Simulation summary

r²SCAN predicts that HfCoSn in P-62m, no. 189 (remark: doubtful: the average over energy may be far from the value at the Fermi level itself, and can even change the other way) has a mean density of states in a window of roughly ±0.2 eV centred on EF of 0.286 states/eV per atom.
rev-vdW-DF2 gives ZrSeTe in P3m1, no. 156 (biaxial ε∥ = +1.2%, (0001) plane) a mean density of states in a window of roughly ±0.2 eV centred on EF of 0.256 states/eV per atom, an elastic strain energy of 2.600 meV atom⁻¹ and a mean in-plane stress (negative in compression) of 1.223 GPa.